DFT results

Co5CuGa4 (P4/mmm) was studied in r²SCAN (remark: doubtful), where its volume equals 12 Å3/atom.
Within HSE03, the neutral V_K defect in K2CrOF5 (C2/c) (36-atom cell) (remark: doubtful: the run may have ended in a false, metastable or unconverged electronic or spin state) is found to have a calculated widest gap in the density of states around E_F of 2.755 eV, a calculated energy of the lowest unoccupied state relative to the highest occupied state of 0.000 eV and a highest spin moment of any atom of 0.972 Bohr magnetons.
The (010) surface of BaMo2F8 (Immm) (4.2 Å film) was studied in r²SCAN (remark: not the ground state), where its specific surface energy equals 0.1 J/m^2.
The (110) facet of K3CrH6 (Fm-3m) (11.9 Å film) was studied in HSE, where its calculated electronic band gap equals 3.7 eV.
Within LDA, SnPt4Se10 (P-3m1) is found to have an average DOS within approximately ±0.4 eV of the Fermi level of 0.243 states/eV per atom.
The (11-20) surface of ZnIn4P4S (R3m) (4.1 Å film) was studied in HSE, where its EA equals 3.4 eV.
The (001) facet of SrPt4Ga2 (P42/mnm) (8.0 Å film) was studied in r2SCAN+SOC (remark: doubtful), where its average DOS within approximately ±0.2 eV of the Fermi level equals 0.408 states/eV per atom.
Within GGA-PBEsol, the In_Zn defect in MgTiZn2 (P4/mmm) (1 in 16) is found to have an average DOS within approximately ±0.4 eV of the Fermi level of 0.578 states/eV per atom.
BiAsTe3 (P21/m) was studied in MS-B86bl, where its calculated electronic band gap equals 0.5 eV.
The As_S defect (site 2 of 6) in Mg3Cd4S6Se (Cm) (1 in 12) was studied in HSE, where its calculated energy of the lowest unoccupied state relative to the highest occupied state equals 1.307 eV, its net μ_spin per cell equals 1 Bohr magnetons and its highest spin moment of any atom equals 0.344 Bohr magnetons.
The Nb_W defect in TaWS4 (P-6m2) (1 in 4) was studied in r2SCAN+D3(BJ), where its average DOS within approximately ±0.4 eV of the Fermi level equals 0.435 states/eV per atom.
The (110) surface of MnAl (Pm-3m) (6.2 Å film) was studied in HSE12s, where its average DOS within approximately ±0.2 eV of the Fermi level equals 0.304 states/eV per atom, its spin polarisation near the Fermi level equals -47.12 % and its highest spin moment of any atom equals 4.292 Bohr magnetons.
Within r²SCAN, Zn substituting for Ag (13-fold site) in Ag2Cu3 (P4/nmm) (1 in 16) is found to have a substitution energy E_sub of -0.2 eV.
Within r²SCAN, the (100) facet of Ga2Al3O8 (C2/m) (13.5 Å film) is found to have a specific surface energy of 1.2 J/m^2.
Pb2FeNbO6 (Fm-3m) was studied in HSE, where its volume equals 13 Å3/atom.
Within HSE, the (10-10) facet of RbKNaSb (P-3m1) (14.6 Å film) (remark: doubtful: the gap is so narrow that the bands may be crossed or inverted) is found to have a calculated min. direct gap of 0.065 eV.
Within MACE-MPA-0 (machine-learned potential), the (11-20) surface of MgZn2P2 (P-3m1) (3.9 Å film) is found to have a specific surface energy of 0.6 J/m^2.
The (110) facet of HfPd2Cu (P4/mmm) (7.1 Å film) was studied in GGA-PBEsol, where its specific surface energy equals 1.6 J/m^2.
Within r2SCAN+rVV10, InSiTe3 (P-31m) is found to have a cell length a of 7.085 Å and a unit-cell edge length c of 7.184 Å.
Within rMS-RPBEl, the (001) surface of CsHg2GaTe4 (I222) (14.1 Å film) is found to have an EA of 3.6 eV.
The Mg_Pb defect in plattnerite (lead dioxide) (1 in 8) was studied in r²SCAN, where its substitution energy E_sub equals 0.0 eV.
Within HSE, the neutral v_Al defect in MgV4AlC2 (P-6m2) (32-atom cell, from the pure elements) (remark: doubtful: it includes the strain energy of another functional's geometry) is found to have an energy of formation of 3.1 eV.
Within vdW-DF-cx, the (110) facet of AuSnBi (F-43m) (12.1 Å film) (remark: doubtful) is found to have an average DOS within approximately ±0.2 eV of the Fermi level of 0.437 states/eV per atom.
Within BEEF-vdW, In substituting for Al in beta-Al2TiO5 (Cmcm) (1 in 12) (remark: doubtful: it includes the strain energy of another functional's geometry) is found to have a substitution energy E_sub of 4.6 eV.
Within r²SCAN, CsCl-type cobalt monosilicide is found to have a cell length a of 2.764 Å.
The neutral V_Al defect (12-fold site) in In6Al7 (R-3m) (26-atom cell) was studied in mBEEF, where its average DOS within approximately ±0.4 eV of the Fermi level equals 0.396 states/eV per atom.
Within rev-vdW-DF2, MgCdPt4Ga2 (Cmmm) is found to have an average DOS within approximately ±0.4 eV of the Fermi level of 0.289 states/eV per atom.
Within HSE, the neutral V_W defect (site 6 of 6) in ordered Hf0.5Ti0.5W7 (Cmmm) (32-atom cell, from the pure elements) (remark: doubtful: it includes the strain energy of another functional's geometry) is found to have an energy of formation of 4.0 eV.
Within r²SCAN, the In_Hf defect in dihafnium sulfide (P63/mmc) (1 in 16) is found to have a substitution energy E_sub of 1.1 eV.
The neutral V_Ga defect (site 4 of 6) in ordered GaAs0.25Sb0.75 (Cm) (32-atom cell, from the pure elements) was studied in HSE (remark: doubtful: it includes the strain energy of another functional's geometry), where its energy of formation equals 3.0 eV.
Within PET-OMAD-S (machine-learned potential), Ta3NbC2N2 (Pmm2) is found to have a volume of 11 Å3/atom.
Within r²SCAN, Nb4Ru5Co (C2/m) is found to have a mean nearest-neighbour (NN) distance of niobium for a coordination number of 8 of 2.680 Å.